{"compound": "ordered Sn0.4Ge0.6Te", "space_group": "No. 8", "system": "(010) face, film thickness 8.5 Å", "method": "vdW-DF-cx", "ionization potential (IP) [eV]": 4.5}
{"compound": "Zr2PdSi2", "space_group": "No. 127", "method": "MS0", "DOS within ~0.4 eV of EF [states/eV per atom]": 0.374}
{"compound": "Ti4SnTe8", "space_group": "I-4m2", "system": "neutral Te vacancy (3-fold site), 26-atom cell, from the pure elements", "method": "r²SCAN", "E_f [eV]": 3.0}
{"compound": "Ta2Sn3Se10", "space_group": "No. 2", "system": "neutral selenium vacancy (V_Se) (site 2 of 5), 30-atom host supercell", "method": "r²SCAN", "remark": "doubtful: the average over energy may be far from the value at the Fermi level itself, and can even change the other way", "DOS within ~0.4 eV of EF [states/eV per atom]": 0.204}